{"formula": "diamond cubic Si", "sg": "Fd-3m, cubic", "case": "substitutional B dopant next to an interstitial Fe atom, charge +1, spin 2, about Cs symmetry, nucleus: Si with 4 Si at 2.36 to 2.42 Å and 1 Fe at 2.74 Å, 2.74 Å from the atom with the most spin", "xc": "HSE06", "atomic spin population (Voronoi partitioning) [electrons]": 0.045, "atomic s spin population ρ_s (PAW sphere) [electrons]": 0.004, "N_p↑ − N_p↓ in the atom's PAW sphere [electrons]": 0.020, "d-orbital spin population in the atom's PAW sphere [electrons]": 0.001}
{"formula": "4H-CSi", "case": "interstitial H atom next to an interstitial O atom, 4H polytype, charge 0, spin 1/2, about C1 symmetry, nucleus: Si with 4 C at 1.87 to 1.90 Å, 2.75 Å from the atom with the most spin", "xc": "DD-PBE0 on HSE06 geometries", "remark": "this charge is never the stable one", "atomic spin population (Voronoi partitioning) [electrons]": 0.059}